DFT results

| Compound | Case | Theory | Remark | Minimum bond distance r_min(Al–Ni) [Å] | Largest bond length d(Al–Ni) [Å] | Shortest Al–Al bond length [Å] | Maximum bond distance r_max(Al–Al) [Å] | Substrate–adsorbate bond distance d(Al–In) [Å] |
|---|---|---|---|---|---|---|---|---|
| pristine NiAl(110) | surface Al atom (bonded to 6 Ni and 4 Al, and to In of the adsorbate; 0.1 Å below the adsorbate-free surface's top heavy atom; one of 2 alike) beside reacted InMe3 (split into C2H6In (on Al and Ni) and CH3 (on Al and Ni)), coverage 1.08 × 10¹⁴ cm⁻² | r2SCAN+rVV10 | other products may be lower | 2.45 | 2.52 | 2.82 | 2.91 | 3.03 |